Computed values

DFT (PBEsol) predicts that Sr₂Rh₂GeSi in P4mm (ε_biax = -3% in the (001) plane) (remark: doubtful) has a strain energy of 17.91 meV/atom. PET-OMat-S (machine-learned potential) predicts that Ta3Nb2VAs3P3 in C2 (+4.5% uniaxial strain along [001]) has a strain energy of 26.90 meV/atom and a stress along the uniaxial loading direction (positive for tension) of 11.30 GPa. PET-OMAD-S (machine-learned potential) predicts that TaNbRu₂Cu₄ in Pmm2 (under uniaxial strain of +2% in the [001] direction, other dimensions fixed) has a strain energy of 4.241 meV/atom and a stress along the uniaxial loading direction (positive for tension) of 4.922 GPa. GAM gives Pb₂Cd₂SnS₅ in I4mm (+1% equibiaxial strain in (110), other strain components zero) a strain energy of 0.840 meV/atom and a ⟨σ_∥⟩ (tension positive) of 0.759 GPa. DFT (r2SCAN) gives GaAlBi2 in Pmm2 (+3% biaxial strain in the (001) plane, other dimensions held) (remark: doubtful) a strain energy of 16.49 meV/atom. DFT (r2SCAN) predicts that CaPb3Ge2O8 in C2 (+1% uniaxial strain along [010], other dimensions held) has a strain energy of 0.531 meV/atom and a stress along the uniaxial loading direction (positive for tension) of 1.092 GPa. rev-vdW-DF2 predicts that ruthenium(VIII) oxide (RuO₄) in C2/c (ε_biax = -2% in the (001) plane) has a strain energy of 1.776 meV/atom and a ⟨σ_∥⟩ (tension positive) of -0.665 GPa. PET-OMat-S (machine-learned potential) predicts that Ti₂Ta₂CoAl₇ in Imm2 (ε_biax = -0.5% in the (001) plane) has a strain energy of 0.487 meV/atom and a ⟨σ_∥⟩ (tension positive) of -1.073 GPa.